Simulation summary

* monoclinic HfO2 (P21/c), N on O's site next to interstitial Cu: PBE0 (remark: the host may rearrange around N_O–Cu_i(-2)) pairing energy (isolated defects minus complex) for (N_O-Cu_i)^{-2} from N_O^{-1} + Cu_i^{-1} 0.11 eV